Calculated properties

Formula, Space group, Case, Theory, Remark, Result
monoclinic ordered Hf₀.₂₅Zr₀.₂₅Ti₀.₅Si₀.₅Ge₀.₅, Pm, ε_biax = -2% in the (100) plane, GGA-PBE, -, "density of states within about 0.4 eV of the Fermi level 0.396 states/eV per atom; energy relative to the unstrained cell 10.68 meV/atom; mean in-plane stress, positive in tension -5.061 GPa"
monoclinic ordered TiTa₀.₅Nb₀.₅O₄, Pm, -, GGA-PBEsol, doubtful, density of states within about 0.4 eV of the Fermi level 0.457 states/eV per atom
hexagonal ZrMg₁₄Ca, P6̄m2, -, r²SCAN, -, density of states within about 0.4 eV of the Fermi level 0.530 states/eV per atom
δ-dinickel silicide, -, ε_biax = -1.5% in the (001) plane, GGA-PBEsol, -, "density of states within about 0.4 eV of the Fermi level 0.417 states/eV per atom; energy relative to the unstrained cell 5.188 meV/atom; mean in-plane stress, positive in tension -5.149 GPa"
orthorhombic ordered PtGe₀.₂₅Si₀.₇₅, Cmc2₁, -, r²SCAN, -, density of states within about 0.4 eV of the Fermi level 0.243 states/eV per atom
monoclinic Cr₃MoO₈, Pm, -, r2SCAN+rVV10, -, density of states within about 0.4 eV of the Fermi level 0.310 states/eV per atom; spin polarisation near the Fermi level 70.51 %; largest spin moment on one atom 2.171 μB
Co₆Nb₇ μ phase, -, ε_biax = +2% in the (0001) plane, GGA-PBEsol, -, "density of states within about 0.4 eV of the Fermi level 1.063 states/eV per atom; energy relative to the unstrained cell 13.01 meV/atom; mean in-plane stress, positive in tension 7.451 GPa"
Ti3Ta3Al2C4, P3m1, -, GGA-PBEsol, -, density of states within about 0.4 eV of the Fermi level 0.316 states/eV per atom
monoclinic ordered NbWSe₃.₅Te₀.₅, Cm, ε_biax = -1.5% in the (100) plane, DFT-LDA, doubtful, density of states within about 0.4 eV of the Fermi level 0.491 states/eV per atom
hexagonal AlTa₈ZrC₆, P6̄m2, "ε_biax = +1.6% in the (0001) plane, all other strains zero", GGA-PBEsol, -, "density of states within about 0.4 eV of the Fermi level 0.411 states/eV per atom; energy relative to the unstrained cell 12.27 meV/atom; mean in-plane stress, positive in tension 9.184 GPa"
CdCoO2, P-4m2, -, GGA-PBEsol, doubtful, density of states within about 0.4 eV of the Fermi level 0.500 states/eV per atom
tetragonal NiTi₄P, P4/mcc, -, GGA-PBEsol, -, density of states within about 0.4 eV of the Fermi level 1.024 states/eV per atom